First-principles data

Ti2CN in R-3m, rhombohedral, (11-20) facet, 6.0 Å film; PET-OMAD-S (machine-learned potential); surface energy: 3.46 J/m²
LaCoAl4 in Pmma, orthorhombic, (001) facet, 20.8 Å film; PET-OMat-S (machine-learned potential); surface energy: 0.94 J/m²
PbSnSe2 in R-3m, rhombohedral, (11-20) facet, 8.7 Å film; DFT (LDA) (remark: doubtful: it includes the strain energy of another functional's geometry); surface energy: 0.41 J/m²
W2GeSi3 in P4mm, (110) surface, 9.2 Å film; DFT-r2SCAN (remark: doubtful: it includes the strain energy of another functional's geometry); surface energy: 2.24 J/m²
Ba2YNbO6 (BYNO) in Fm-3m, cubic, (110) facet, 6.0 Å film; DFT-PBE; surface energy: 1.11 J/m²
Hf3CN2 in I4/mmm, (110) surface, 6.9 Å film; DFT-PBE; surface energy: 1.53 J/m²
W4Mo in Fmmm, (010) surface, 4.5 Å film; PET-OMAD-S (machine-learned potential); surface energy: 3.25 J/m²
Ga (gallium) in Cmce, orthorhombic, (001) facet, 13.4 Å film; DFT-PBEsol; surface energy: 0.74 J/m²; vs experiment: Ga (Cmce): mean surface energy 0.77 J/m² (293 K)
Mg3Zn2O5 in C2/m, monoclinic, (100) facet, 4.3 Å film; DFT (LDA) (remark: doubtful: it includes the strain energy of another functional's geometry); surface energy: 3.16 J/m²
GaAl2P3 in P3m1, trigonal, (11-20) facet, 9.7 Å film; PET-OMAD-S+D3(BJ) (machine-learned potential); surface energy: 1.27 J/m²
rock-salt magnesium oxide, (110) facet, 7.4 Å film; DFT-PBE (remark: doubtful: it includes the strain energy of another functional's geometry); surface energy: 2.17 J/m²; vs experiment: MgO (Fm-3m): surface energy 1.2 J/m² (298 K)
CoFe in Cmmm, (010) surface, 8.1 Å film; MACE-MPA-0 (machine-learned potential); surface energy: 2.35 J/m²
CoPd in P-3m1, trigonal, (10-10) facet, 4.5 Å film; vdW-DF2 (remark: doubtful: it includes the strain energy of another functional's geometry); surface energy: 1.22 J/m²
Lu2O3 in P-3m1, (0001) surface, 16.9 Å film; DFT-r2SCAN (remark: doubtful: it includes the strain energy of another functional's geometry); surface energy: 0.91 J/m²
AuCuSn2 in P312, (11-20) surface, 3.7 Å film; DFT (LDA) (remark: doubtful: it includes the strain energy of another functional's geometry); surface energy: 0.77 J/m²
WMo3N2 in Imm2, orthorhombic, (100) facet, 4.2 Å film; MACE-MPA-0 (machine-learned potential); surface energy: 2.02 J/m²
PdNiGe in P3m1, trigonal, (11-20) facet, 8.1 Å film; DFT-PBE; surface energy: 1.11 J/m²
rock-salt zirconium nitride, (001) facet, 11.4 Å film; DFT-PBE (remark: doubtful: it includes the strain energy of another functional's geometry); surface energy: 1.33 J/m²
IrCuAl2 in Cmme, orthorhombic, (110) facet, 10.8 Å film; rev-vdW-DF2 (remark: doubtful: it includes the strain energy of another functional's geometry); surface energy: 1.81 J/m²
PtNiSi2 in Pmn21, orthorhombic, (100) facet, 3.5 Å film; DFT-PBE; surface energy: 1.53 J/m²
NiCuZn2 in Pmmm, orthorhombic, (110) facet, 4.2 Å film; PET-OMat-S (machine-learned potential); surface energy: 1.17 J/m²
RbPbI3 in Pnma, (010) surface, 7.1 Å film; PET-OMat-S (machine-learned potential); surface energy: 0.14 J/m²
Na3HF2 in C2/m, monoclinic, (001) facet, 19.0 Å film; PET-MAD-S 1.6 (machine-learned potential); surface energy: 0.49 J/m²
HfNiGeSi in P21/m, monoclinic, (010) facet, 5.5 Å film; DFT (LDA) (remark: doubtful: it includes the strain energy of another functional's geometry); surface energy: 2.02 J/m²